crystal & symmetry & system & method & remark & result \\
\hline
homogeneous gas-phase silylation step MoOCl3 + SiH2Cl2 → MoO(SiHCl2)Cl2 + HCl & - & - & PW6B95-D3(BJ)//ωB97X-D3(BJ) & not checked against measurements & activation enthalpy at 298 K (from separated reactants, doublet path) 105.4 kJ/mol \\
ZnF2 surface with (110) orientation & - & ligand transfer F* + BBr3 → Br* + BFBr2, which hands Br to a top Zn atom (originally bonded to 5 F), 1.65 nm² slab cell & r2SCAN+rVV10 & this method missed its lab check on barriers; a higher saddle may lie on the way; a lower path may exist; a more strongly bound state lies off this path; the product has a lower form & overall barrier (largest rise from any state to a later one, desorption included) 0.96 eV \\
Ni3Si & Pm-3m & sulfur interstitial defect, at 1 bar S2, assuming no compound formation & DFT (r2SCAN) & not checked against measurements; the small cell strains the interstitial, raising its energy & log10 of the solubility in S atoms per host atom (100 °C) -53.8; log10 of the solubility in S atoms per host atom (400 °C) -31.8; log10 of the solubility in S atoms per host atom (800 °C) -21.6 \\
bulk solid CuCl & F-43m & etch reaction CuCl(s) + HI(g) → CuI(g) + HCl(g) & rev-vdW-DF2//r2SCAN+rVV10 & only r2SCAN+rVV10 has a lab check's verdict & overall reaction energy per atom removed 1.79 eV \\
the reaction Ta(CH3)2(NH)* → Ta(CH3)2* + NH* on N-terminated ε-TaN(10-11) & - & - & RPBE//rev-vdW-DF2 & the saddle has no imaginary mode on a rigid slab & activation barrier from the adsorbed reactant 0.98 eV \\
amorphous SiO2 with 4.1 OH per nm² & - & band of the O-H stretch of hydrogen-bonded OH bonded to Si (the highest in wavenumber of 3 such; one mode per cell) at the reacting site after the step O-H* + SiMe3(NEt2) → O-SiMe2(NEt2)* + CH4, 1.5 nm² cell & DFT-PBEsol & such values missed their lab check in r2SCAN+rVV10; one small patch, and a learned potential made the glass; the product may have lower forms & harmonic wavenumber 3114 cm-1 \\
reaction of SiHI2N(CH3)2 with HI to form SiI3N(CH3)2 and H2 in the gas phase & - & - & PBE0-D3(BJ)//ωB97X-D3(BJ) & - & reaction enthalpy at 298 K -64.3 kJ/mol \\
initially bare TiN(100) slab with O in place of N at 5.6 per nm² & - & recoil ejection of Ti from the surface, kick along the outward normal to Ti, 3 Ti-N and 2 Ti-O bonds to the surface, 0.27 Å below the highest atom, 0.71 nm² cell at 0 K, one trajectory at 7.839 eV recoil & r2SCAN molecular dynamics & - & force pulling the Ti back (at 9.51 fs) 2.15 eV/Å; force pulling the Ti back (at 20.18 fs) 3.12 eV/Å; force pulling the Ti back (at 32.49 fs) 3.00 eV/Å; force pulling the Ti back (at 44.83 fs) 2.50 eV/Å; force pulling the Ti back (at 61.64 fs) 1.44 eV/Å; force pulling the Ti back (at 84.1 fs) 0.77 eV/Å \\
fluorinated (-111) facet of m-ZrO2 carrying 18.0 F per square nanometre & - & ligand transfer F* + SnCl4 → Cl* + SnFCl3, which hands Cl to a top Zr atom (originally bonded to 5 F and 3 O), 1.33 nm² slab cell & r2SCAN+rVV10 & this method missed its lab check on barriers; a higher saddle may lie on the way; the saddle may be that of another motion; the starting site has a lower form; the surface is metastable, as it has a lower form & activation barrier (from the adsorbed state) 0.57 eV; transition-state energy (relative to the separated reactants) 0.01 eV; reverse barrier (from the adsorbed products) 0.07 eV \\
the reaction Ir(EtCp)(CO)2* → Ir(EtCp)(CO)* + CO* on Ir(111) precovered with 5.6 CO per nm² & - & 1.61 nm² cell & optB88-vdW//rev-vdW-DF2 & the same calculation in rev-vdW-DF2 missed its lab check on clean surfaces' barriers & activation barrier from the adsorbed reactant 0.09 eV \\
scission by HF(aq) with H3PO4(aq) of the Si–N bond in the Si(NH2)2(OH)-NH2 cluster model of SiN_x & - & 3 extra explicit H2O, [preassociated etchant] = 1 M, associative mechanism & LC-ωPBE-D3(BJ)/SMD//B3LYP-D4 & this method missed its lab check; in ωB97M-V/SMD it lies below a neighboring minimum, so is no barrier from that side & Gibbs energy of the second transition state relative to the separated reactants (2 H transfers, 25 °C) -38.6 kJ/mol; Gibbs energy of the third transition state relative to the separated reactants (H transfer, 25 °C) -83.1 kJ/mol; Gibbs energy of the fifth transition state relative to the separated reactants (2 H transfers, 25 °C) -110.9 kJ/mol \\
5-atom Zn cluster on bare β-Mo2N(001) & - & most stable configuration found, no reaction with the surface & DFT-PBEsol & the same calculation in r2SCAN+rVV10 missed its lab check & binding energy per atom against isolated adatoms (positive if bound) 0.12 eV; energy to detach one atom as an isolated adatom 0.37 eV; energy per atom relative to the bulk metal -0.32 eV; binding energy per atom against free atoms (positive if bound) 1.90 eV; energy to split into adsorbed clusters of 3 and 2 atoms 1.26 eV \\